First-principles data

1. ZnGaInO4 (space group P2/m), Ga-site W, Ga and Zn ordered in rows, charge +1, spin 1, about Cs symmetry, nucleus: O with 1 Ga at 1.92 Å, 1 W at 1.93 Å and 1 Zn at 2.04 Å, 1.93 Å from the atom with the most spin, mean of 2 alike: r2SCAN on HSE06 geometries ¹⁷O nuclear quadrupole coupling e²Qq/h 5.31 MHz, site spin magnetisation (Voronoi-cell integration) 0.089 electrons
2. Ti3AlC(001)/m-HfO2(001)/Ti3AlC(001) stack, Al atom (bonded to 1 F at 1.90 Å and 8 Ti at 2.65 to 3.16 Å; bonded to the added F; 4.1 Å into the electrode from the electrode's outer plane) at interstitial F (4.1 Å into the electrode from the electrode's outer plane) in a stack: PBEsol ΔSCF on r2SCAN geometries (remark: atoms' shifts narrowly missed their lab check; one small model of the interface; the stack's own moments are left out; the frozen core made Al's shifts 12% off in test molecules) ΔE_B(Al 2p) relative to the electrode-interior average without the defect 0.68 eV, initial-state component of the Al 2p binding-energy shift, referenced to the average peak position inside the electrode in the defect-free structure 0.67 eV, ΔE_B(Al 2p), final-state component, with zero at the mean line inside the electrode of the defect-free stack 0.01 eV
3. aqueous conversion of [Ba(C2H3O2)(H2O)8]⁺ (tricapped trigonal prismatic, singlet, ligand bound by 1 carboxyl O) to [Ba(C2H3O2)(H2O)6]⁺ (dodecahedral, singlet, ligand bound by 2 carboxyl O), balanced by liquid water; ligand, in any protonation state: acetate: PBE0-D3(BJ)/SMD//B3LYP-D4 with no outer waters (remark: not checked against measurements) standard Gibbs energy change at 25 °C -13.8 kJ mol⁻¹
4. amorphous In-Ga mixed oxide with a molar In-to-Ga ratio of 2:1, O atom (bonded to 3 In and 1 Ga; 2.69 Å from the defect) at an O vacancy holding one H (charge -1; as H on metal; the missing O was bonded to 2 In and 2 Ga; nearest metals In at 1.9 Å, Ga at 2.1 Å, In at 2.2 Å, Ga at 2.3 Å and Ga at 3.4 Å): DFT (r2SCAN) (remark: such values missed their lab check; a learned potential made the glass; it may ionize in a larger cell; metals trap two of the electrons, and in HSE06 such forms are almost never as stable as charge +1; includes a lasting rearrangement of the glass) ¹⁷O quadrupole coupling constant (C_Q) 1.51 MHz, EFG asymmetry parameter η 0.35
5. diffusion of the interstitial H along the coincidence interface of RuAl(110) with Ta-terminated WC-type TaN(0001), matched at 6:10 surface cells, rotated by 24.7°, TaN strained by 1.6% and -0.5%: DFT (PBEsol) (remark: the same calculation in r2SCAN missed its lab check; an idealized interface) migration energy along [001] 0.53 eV, migration energy along [1-10] 0.53 eV, migration barrier along the easiest direction, referenced to bulk 0.35 eV, migration barrier in the easiest direction minus the bulk's, plus the segregation energy -0.07 eV
6. non-crystalline Al2O3 with 7.2 F atoms per square nanometre, ligand transfer F* + SiCl(CH3)3 → Cl* + SiF(CH3)3, which hands Cl to a top Al atom (originally bonded to 2 O and 2 F), 1.11 nm² cell: transition-state theory on RPBE//r2SCAN+rVV10 (remark: r2SCAN+rVV10 missed its lab check on barriers; one patch of a glass that a learned potential made; the barrier may be largely the molecule's release from another site; the surface is metastable, as it has a lower form) log10 of the pseudo-first-order rate constant in s⁻¹ per free site, from the gas at 1 Torr and 150 °C -12.1, log10 of the pseudo-first-order rate constant in s⁻¹ per free site, from the gas at 1 Torr and 250 °C -9.8, log10 of the pseudo-first-order rate constant in s⁻¹ per free site, from the gas at 1 Torr and 350 °C -8.2, lg(k/s⁻¹) at 150 °C, reactant already adsorbed -1.5, lg(k/s⁻¹) at 250 °C, reactant already adsorbed 1.0
7. Ge on Hf's site near the interface of monoclinic HfO2(001) on amorphous SiO2, 0.5 Å into the monoclinic HfO2 from interface 2, at a site bonded to 7 O: hybrid DFT (HSE06) (remark: one site in one model; a metastable level; this method missed its lab check) E_t − E_V (0/-1, m-HfO2) 4.58 eV, energy of the monoclinic HfO2 CBM above the (0/-1) defect transition level 1.10 eV, 0/-1 trap level above the valence band edge of amorphous SiO2 5.19 eV, separation between the amorphous SiO2 conduction-band edge and the 0/-1 trap level, E_C − E_t 2.28 eV, E_t − E_V (-1/-2, m-HfO2) 3.77 eV, energy of the monoclinic HfO2 CBM above the (-1/-2) defect transition level 1.91 eV
8. amorphous multicomponent oxide with In, Ga and Zn cations in a mole ratio of 1:3:6, O atom (neighbours Ga at 1.84 Å (which has 4 O), Zn at 1.96 Å (3 O), Zn at 2.09 Å (5 O), Zn at 2.23 Å (4 O); 2.83 Å from the defect) at an O vacancy holding one H (charge +1; as H on metal; the missing O was bonded to 1 Ga and 3 Zn; nearest metals Ga at 1.8 Å, Zn at 2.0 Å, Zn at 2.3 Å, Zn at 2.8 Å and Ga at 3.4 Å): DFT (r2SCAN) (remark: such values missed their lab check; a learned potential made the glass) ¹⁷O quadrupole coupling constant (C_Q) -3.64 MHz, EFG asymmetry parameter η 0.57